Crystal, Space group, Method, Result
BaMo2N4, #97, r²SCAN, calculated density 4.82 g/cm³; cohesive energy 5.17 eV atom⁻¹; DOS at EF 0.28 per eV per atom
La2O4Zn, #139, r²SCAN+rVV10, calculated density 7.06 g/cm³; cohesive energy 6.17 eV atom⁻¹
CaF3Li, #221, HSE, calculated electronic band gap 9.0 eV
strontium perrhenate, #125, r²SCAN, optical dielectric constant 2.37; lowest zone-centre optical mode frequency -63 cm⁻¹; frequency of the highest optical mode at the Γ point (LO–TO splitting included) 1030 cm⁻¹